Computed values

the reaction WO2Cl2(g) + 12 SiHCl3(g) → WSi2(s) + 8 SiCl4(g) + 2 SiCl3OH(g) + 5 H2(g) by ωB97M(2) with measured sublimation enthalpies and rev-vdW-DF2's formation energy of the solid (remark: the same calculation in ωB97M-V missed its lab check) → 298 K reaction enthalpy -3.69 eV
ion-pair production in the gas phase (e + SnH₂(C₂H₄) → SnH(C₂H₄)⁺ + H⁻ + e) by ωB97M-V//ωB97X-D3(BJ) (remark: not checked against measurements) → thermochemical threshold Eth(0 K) 8.41 eV
the third transition state in the aqueous cleavage of the Si-O bond of Si(OSiH3)F2-OSiH3 (a cluster model of SiO2) by NH3, 3 further explicit waters, etchant at 1 mol/L, associative path; at this point: 3 H transfers by B3LYP-D4/C-PCM → r(Si–O_leaving) 1.793 Å, imaginary frequency (absolute value) 499 1/cm
the aqueous reaction HF + InCl2(AsH2)(H2O) → AsH3 + InFCl2(H2O), undissociated molecules at 1 mol/L in pure water, no explicit solvent by LC-ωPBE-D3(BJ)/SMD//B3LYP-D4 (remark: checked against only a few measurements; the continuum hydrates HF too weakly) → reaction Gibbs energy ΔrG at 25 °C 6.4 kJ mol⁻¹
interstitial F in amorphous In-Ga oxide (In:Ga = 1:1), at a site where it rests at charge -1 as a fluoride ion, with F bonded to In at 2.17 Å, In at 2.18 Å, In at 2.24 Å, Fermi level at the conduction band minimum, against ½F2 by HISS (remark: a learned potential made the glass; not checked against measurements; one site in one model) → E_f (q = -1) -3.72 eV
the gas-phase ligand exchange YCl3 + AlH3 → YHCl2 + AlH2Cl by collision-limit rate theory on r2SCAN-D4//ωB97X-D3(BJ) (remark: not checked against measurements; no saddle was found, and the real rate may be far lower; the pair may be trapped as a complex) → upper bound on log10(k∞/cm³ molecule⁻¹ s⁻¹) at 100 °C -17.8, upper bound on log10(k∞/cm³ molecule⁻¹ s⁻¹) at 200 °C -15.7, upper bound on log10(k∞/cm³ molecule⁻¹ s⁻¹) at 300 °C -14.2, upper bound on log10(k∞/cm³ molecule⁻¹ s⁻¹) at 400 °C -13.2
cleavage of hydrogen from surface-bound CHOH, with COH and H both staying adsorbed, on NbSi₂(101̄2) terminated by silicon by harmonic transition-state theory on rev-vdW-DF2 (remark: this method missed its lab check on barriers) → base-10 logarithm of the per-site reverse rate constant in s⁻¹ at 300 °C and unit coverages 7.2
gas-phase reaction Si(NMe2)2 → Si(NMe2) + NMe2 by ωB97M(2)//PBE0-D3(BJ) (remark: not checked against measurements) → enthalpy of bond dissociation at 298 K 355.6 kJ mol⁻¹
Au2 Ga1 Mg1 (space group P6₃/mmc) by RPBE (remark: not checked against measurements) → a-axis ρ₀λ figure of merit in the constant-mean-free-path approximation 11.7 ×10⁻¹⁶ Ω m², ρλ along the c axis at constant λ 31.0 ×10⁻¹⁶ Ω m², ρλ averaged over directions at constant λ 14.7 ×10⁻¹⁶ Ω m²
gas-phase dissociation Zn(NEtMe)2 → Zn(NEtMe) + NEtMe by B2GP-PLYP-D3(BJ)//ωB97X-D3(BJ) (remark: not checked against measurements) → bond cleavage energy at 0 K 3.07 eV
α-cristobalite SiO2(101) with 4.9 single silanols per nm², band of the torsion of CH3 bonded to N (3 modes per cell) at the reacting site before the step O-Hf(C5H5)(NMe2)2* → O-HfH(C5H5)(NMe2)* + MeN=CH2 (earlier: HfCp(NMe2)3 binds at O-H and loses NMe2 as HNMe2), 1.6 nm² cell by r2SCAN+rVV10 (remark: such values missed their lab check in r2SCAN+rVV10; less sure, as it couples to atoms that were held) → mean harmonic wavenumber weighted by IR intensity 321 1/cm, harmonic frequency with H replaced by D 280 1/cm
clean surface of amorphous Al₂O₃, reaction AlCl3(py)2* + 3 H* (on O) → Al vacancy holding 3 H + AlCl3(py)2(g) (py = pyridine) at a top Al atom (originally bonded to 3 O), in-plane supercell area: 1.11 nm2 by RPBE//r2SCAN+rVV10 (remark: not checked against measurements; a state may be metastable; crowded by its periodic images; one patch of a glass that a learned potential made) → energy cost of releasing the etch product from the surface into the gas phase 0.12 eV
amorphous indium gallium zinc oxide with an atomic ratio of In:Ga:Zn = 1:2:1, O atom (bonded to 2 Ga and 1 Zn; 3.45 Å from the defect) at interstitial H (charge -1; as H on metal; nearest metals In at 1.8 Å, Ga at 2.2 Å, Ga at 2.7 Å, Zn at 3.1 Å and In at 3.1 Å) by HSE06 on r2SCAN geometries (remark: such values missed their lab check; a learned potential made the glass; usually not the lowest form at this charge) → oxygen-17 quadrupolar coupling C_Q 5.54 MHz
CuCl₂(001), reaction CuI2* → Cu vacancy + CuI2(g) at a top Cu atom (originally bonded to 4 Cl), in-plane supercell area: 1.67 nm2 by HSE06-D3(BJ)//r2SCAN+rVV10 (remark: not checked against measurements; a lower magnetic state may exist; its electronic state is in doubt) → energy cost of releasing the etch product from the surface into the gas phase 3.45 eV
an O vacancy near the interface of HfO2/SiO2 on Si(110), 2.9 Å into the amorphous HfO2 from interface 2, the first interface of SiO2 with HfO2, at a site bonded to 4 Hf, Fermi level at the VBM of Si, against O2 molecules by HISS (remark: one site in one model; a nearby site is lower; a lower state of another sort isn't counted; not checked against measurements) → E_f (q = +1) 5.31 eV, E_f (q = 0) 6.75 eV
a Si dangling bond (backed by two Si and one O) near the interface of SiO2 on Si0.75Ge0.25(001) strained to Si, 0.7 Å into the Si0.75Ge0.25 from interface 2, total charge 0, reaction: Si• + H2O → Si-OH + H by LC-ωPBE (remark: one path at one site in one model; the released atom ends up bonded, not free; an end point may not be fully relaxed; not checked against measurements) → FS energy referenced to the separated reactants, neutral dangling bond and gas-phase H₂O 0.01 eV
cubic diamond (C), Mnᵢ, defects of charge +1 at 1 × 10²⁰ cm⁻³, no scattering by free electrons or holes by PBEsol (partly with r2SCAN force constants) + T-matrix and Boltzmann transport (remark: the same calculation in r2SCAN missed its lab check on dopants that give free carriers; from a small supercell, whose images affect the defect strongly; rough, as a distortion around the defect is nearly unstable) → relative reduction in κph (300 K) 86 %, defect-induced thermal resistivity at 300 K 2.6 m K/kW
Al2 Cu1 (space group I4/mcm), Na_Cu by DFT-r2SCAN → partial charge on sodium from Bader analysis 0.69 e, μ(Na) 0.0 Bohr magnetons, relaxation volume 15.3 Å3, minimum Na-Cu distance 2.44 Å, minimum Na-Al distance 2.74 Å
monoclinic ZrO2 (space group P21/c), F on O's site next to a vacancy of O, in its lowest form at each charge by DFT-r2SCAN (remark: the supercell may bias an open shell's anisotropy; not checked against measurements) → slope of the defect formation energy versus biaxial strain in the (001) plane (tensile positive) for charge state 0 -33 meV/%, strain coefficient of the formation energy for uniaxial stress along [100], tension positive, charge state q = 0 -4 meV/%
the aqueous equilibrium [In(H2PO4)(H2O)5]²⁺ ⇌ [In(HPO4)(H2O)5]⁺ + H⁺, ligand, in any protonation state: phosphate by PBE0-D3(BJ)/SMD//B3LYP-D4 with no outer waters and a literature proton hydration energy (remark: the same calculation in ωB97M-V/SMD missed its lab check; the method's mean absolute error on like measurements is 4.1 log units) → pK_a at 25 °C 1.2
amorphous In-Ga-Zn oxide (In:Ga:Zn = 2:1:1), O atom (bonded to 2 In and 1 Ga; 2.04 Å from the defect) at interstitial H (charge -1; as a hydroxyl; nearest metals Ga at 2.4 Å, In at 2.5 Å, In at 2.6 Å, Zn at 2.7 Å and In at 3.0 Å) by DFT-r2SCAN (remark: not checked against measurements; a learned potential made the glass; it may ionize in a larger cell; metals trap two of the electrons, and in HSE06 such forms are almost never as stable as charge +1; without the cell's charged background, about 0.2 eV higher per unit of positive charge; with the core hole its sign may differ) → O 1s binding energy shift in the initial-state approximation, relative to the O mean in the pristine film -0.20 eV, initial-state O 1s core-level shift (CLS) from the same atom's binding energy in the pristine structure -0.36 eV
monoclinic HfO₂ (space group P2₁/c), V_O-Ti_Hf associate, charge -1, spin 1/2, on the O site with 3 Hf at a mean 2.08 Å, about C1 symmetry, nucleus: Hf with 6 O at 2.03 to 2.27 Å, 3.31 Å from the atom with the most spin by r2SCAN on HSE06 geometries (remark: hardly checked against measurements for such a metal; the isotropic part lacks core polarization) → A_iso(¹⁷⁷Hf) -41.0 MHz, dipolar ¹⁷⁷Hf hyperfine coupling constant T (A∥ = a_iso + 2T) -1.79 MHz
wurtzite AlN, V_N-B_Al associate, charge +3, atom: N with 1 B at 1.53 Å and 3 Al at 1.97 to 1.98 Å, 1.5 Å from the defect by HSE06 ΔSCF on r2SCAN geometries (remark: such values missed their lab check) → N 1s BE shift vs. pristine crystal 2.12 eV
gaseous Ir(C16H27)(C2H4)2 (C16H27 has SMILES Cc1c(C(C)C)c(C(C)C)[c-](C)c1C(C)C), from the crystal with space group P21/c, 4 formula units per primitive cell, hypothetical packing copied from the Rh analogue by rev-vdW-DF2 → dipole moment 2.62 D, average iridium–carbon bond length 2.200 Å
Ni(CH3C(O)CHC(CH2)O) adsorbed on Ni/Si-terminated NiSi(111) by rev-vdW-DF2 → nearest surface Si distance from adsorbate Ni 2.25 Å, shortest Ni(adsorbate)–Ni(surface) bond length 2.52 Å, nearest surface Si distance from adsorbate C 1.98 Å, nearest surface Si distance from adsorbate O 1.72 Å, r_max(C–C), adsorbate-internal bonds 1.51 Å, d_max(C-O) within the adsorbate 1.33 Å
amorphous Ga-Zn mixed oxide with a molar Ga-to-Zn ratio of 2:1, Zn atom (neighbours O at 1.89, 1.96 and 2.19 Å; nearest metal Ga at 2.52 Å; 4.31 Å from the defect) with the most spin in its sphere at an O vacancy holding one H (charge 0; as H on metal; the missing O was bonded to 3 Ga; nearest metals Ga at 1.5 Å, Ga at 2.0 Å, Ga at 2.7 Å, Zn at 2.8 Å and Zn at 3.4 Å) by LAK on r2SCAN geometries (remark: a learned potential made the glass; this form is never the stable one in HSE06) → l = 0 component of the spin population in the atom's PAW augmentation sphere 0.122 electrons, p-projected spin density integrated over the atomic PAW sphere 0.078 electrons, on-site d spin population (PAW sphere) -0.007 electrons
electron-induced ion-pair dissociation of gaseous IrCl₃(NH₂) into NH₂⁺ and IrCl₃⁻ by PBE0-D3(BJ)//ωB97X-D3(BJ) (remark: not checked against measurements; a ground state's spin is unsure) → thermochemical threshold Eth(0 K) 10.41 eV
gaseous AlFI⁻, anion of: fluoroiodoaluminium by ωB97M-V//ωB97X-D3(BJ) → GS spin multiplicity 1
Ti–O bond cleavage in Ti(OH)₃-OTi(OH)₃ (a cluster model of TiO₂) by HBr in aqueous solution, route starting with metal binding of the new group, in 1 M pre-associated etchant with 3 extra explicit solvent waters by ωB97M-V/SMD//B3LYP-D4 (remark: this method missed its lab check; the metal has fewer neighbors than in many solids, so may react far more easily than its film; the metal may hold too few waters; ωB97M-V's barriers on metals are below measured ones; forms with a further bridge, which can be much lower, were left out) → gas-phase electronic contribution to ΔG‡ at 25 °C 59.1 kJ mol⁻¹, continuum solvation term of the activation Gibbs energy ΔG‡ at 25 °C 13.0 kJ mol⁻¹, ΔZPVE term in ΔG‡ (25 °C) -15.4 kJ mol⁻¹, thermal enthalpy contribution to the Gibbs free energy of activation at 25 °C 0.9 kJ mol⁻¹, −TΔS‡ at 25 °C -2.7 kJ mol⁻¹
process NF₂Cl(g) + e⁻ → NF₂(g) + Cl⁺(g) + 2e⁻ by B2GP-PLYP-D3(BJ)//ωB97X-D3(BJ) (remark: not checked against measurements) → thermochemical threshold Eth(0 K) 14.21 eV
Cu4 In1 Y1 (space group F4̄3m), r2SCAN-relaxed structure by HSE06 + Boltzmann transport with a constant relaxation time (remark: the same calculation in r2SCAN missed its lab check on Hall coefficients for a constant mean free path; its Fermi surface is small, so slight doping could change this greatly) → normal Hall coefficient at 295 K (low field, negative for n-type conduction) -1340 ×10⁻¹⁰ m³/C
reaction W(CO)₄(OH₂)(g) → W(CO)₃(OH₂)(g) + CO(g) by B2GP-PLYP-D3(BJ)//ωB97X-D3(BJ) (remark: not checked against measurements) → bond cleavage energy at 0 K 1.95 eV